First-principles data

compound & symmetry & method & r2SCAN gap without SOC [eV] \\
\hline
LaO₁₂Sr₃V₃ & Cm, monoclinic & DFT-r2SCAN & 3.78 \\
Nb₂PtRuSn₂ & I-42d, tetragonal & DFT-r2SCAN & 0.76 \\